DFT results

HSE06 predicts that a chromium atom occupying a hafnium lattice site (Cr_Hf) in monoclinic hafnium oxide (charge -2, spin 2, about C1 symmetry, nucleus: O with 2 Hf at 1.97 to 2.08 Å and 1 Cr at 1.98 Å, 1.98 Å from the atom with the most spin) has an isotropic ¹⁷O hyperfine coupling a of 0.58 MHz, an axial ¹⁷O hyperfine coupling b (A∥ = a + 2b) of 0.64 MHz, a quadrupole coupling eQVzz/h of ¹⁷O of 0.94 MHz, a field-gradient asymmetry η of 0.87, a net spin on the atom (in its Voronoi cell) of 0.042 electrons and a net s spin on the atom (in its PAW sphere) of -0.001 electrons. DD-PBE0 on HSE06 geometries gives interstitial carbon (C_i) in α-quartz silica in #154 (charge +1, spin 1/2, about C1 symmetry, nucleus: O with 2 Si at 1.58 to 1.63 Å, 3.67 Å from the atom with the most spin) (remark: a lower, rearranged state exists) an isotropic ¹⁷O hyperfine coupling a of -13.6 MHz, an axial ¹⁷O hyperfine coupling b (A∥ = a + 2b) of -3.04 MHz, a quadrupole coupling eQVzz/h of ¹⁷O of -4.91 MHz and a net spin on the atom (in its Voronoi cell) of 0.015 electrons. DD-PBE0 on HSE06 geometries gives interstitial carbon (C_i) in alpha-alumina (charge +3, spin 1/2, about C1 symmetry, nucleus: O with 1 C at 1.38 Å and 3 Al at 1.98 to 2.17 Å, 1.38 Å from the atom with the most spin) (remark: a lower, rearranged state exists) an isotropic ¹⁷O hyperfine coupling a of -21.6 MHz, an axial ¹⁷O hyperfine coupling b (A∥ = a + 2b) of -12.4 MHz, a quadrupole coupling eQVzz/h of ¹⁷O of -7.96 MHz and a net spin on the atom (in its Voronoi cell) of 0.060 electrons. r2SCAN on HSE06 geometries predicts that a nitrogen atom occupying an oxygen lattice site (N_O) in zinc oxide (charge +1, spin 1, about C1 symmetry, nucleus: O with 4 Zn at 1.92 to 2.00 Å, 3.18 Å from the atom with the most spin) (remark: this charge is never the stable one; in a test radical the isotropic part was over 25% off the all-electron value) has an isotropic ¹⁷O hyperfine coupling a of -4.38 MHz and an axial ¹⁷O hyperfine coupling b (A∥ = a + 2b) of -4.58 MHz. r2SCAN on HSE06 geometries predicts that the tin-vacancy pair (Sn_Ga–V_Zn) in IGZO in #10 (Ga and Zn ordered in rows, charge 0, spin 1/2, about C1 symmetry, nucleus: O with 1 Zn at 2.01 Å and 3 In at 2.14 to 2.18 Å, 2.72 Å from the atom with the most spin) (remark: this charge is never the stable one; in a test radical the isotropic part was over 25% off the all-electron value) has an isotropic ¹⁷O hyperfine coupling a of -4.14 MHz and an axial ¹⁷O hyperfine coupling b (A∥ = a + 2b) of -12.5 MHz. DD-PBE0 on HSE06 geometries predicts that a vacancy of O next to a vacancy of Zr in HfZrO4 in Pc (polar orthorhombic phase, Hf and Zr in alternate (001) planes, charge -1, spin 1/2, on the O site with 1 Hf and 2 Zr at a mean 2.11 Å, about C1 symmetry, nucleus: O with 2 Hf at 2.09 Å, 1 O at 2.21 Å and 1 Zr at 2.73 Å, with the most spin) (remark: this charge is never the stable one) has an isotropic ¹⁷O hyperfine coupling a of -39.7 MHz, an axial ¹⁷O hyperfine coupling b (A∥ = a + 2b) of -107 MHz, a quadrupole coupling eQVzz/h of ¹⁷O of -11.1 MHz and a net spin on the atom (in its Voronoi cell) of 0.686 electrons.